With r2SCAN meta-GGA, we obtain for In_Sc (site 3 of 3) in Sc5S6 (space group C2/m, #12) (site fraction 1/15) a ΔE_sub of 4.33 eV.
With r2SCAN meta-GGA, we obtain for Rh_Co in Mn2CoGe (space group F-43m, #216) (site fraction 1/8) (remark: doubtful: the run may have ended in a false, metastable or unconverged electronic or spin state) a unit-cell parameter a of 5.930 Å and an average bond length at the dopant site (8 nearest neighbors) of 2.675 Å.